DFT results

monoclinic AsNbS$_{4}$ (space group Cm, no. 8), isolated sheet, 1 layer / PBE+D3(BJ) (remark: doubtful) / electron work function 5.76 eV
tetragonal tantalum boride (Ta$_{3}$B$_{2}$) (space group P4/mbm, no. 127), (100) slab, 12.4 Å film / r²SCAN / electron work function 4.13 eV